First-principles data

compound & case & method & remark & desorption energy of the etch product [eV] \\
\hline
ZrF4(100) in the β phase & reaction Zr(CH3COO)* + 3 F* → Zr vacancy + ZrF3(CH3COO)(g) at a top Zr atom (originally bonded to 6 F), 1.54 nm² surface cell & RPBE//r2SCAN+rVV10 & not checked against measurements & 0.77 \\
ZrO2(-111) (monoclinic, fluorinated surface, 18.0 F/nm²) & reaction ZrCl3* + F* → Zr vacancy + ZrFCl3(g) at a top Zr atom (originally bonded to 6 F; already out on the surface, 6.4 Å from its lattice site), on a reconstructed surface, cell area 1.33 nm² & r2SCAN+rVV10 & not checked against measurements; the surface has many rebuilt forms, and lower ones may exist; the surface is metastable, as it has a lower form & 2.39 \\
GaF3(01-12) plus one GaF3 unit & reaction Ga(NH3)2* + 3 F* → GaF3(NH3)2(g) at the added Ga atom (originally bonded to 6 F), 2.01 nm² surface cell & rev-vdW-DF2//r2SCAN+rVV10 & not checked against measurements; a state may be metastable & 3.16 \\
(01-12) surface of α-AlF3 at its hexacoordinate site & reaction Al(CH3COO)2* + F* → Al vacancy + AlF(CH3COO)2(g) at a top Al atom (originally bonded to 6 F), 1.92 nm² surface cell & rev-vdW-DF2//r2SCAN+rVV10 & not checked against measurements; a state may be metastable & 5.93 \\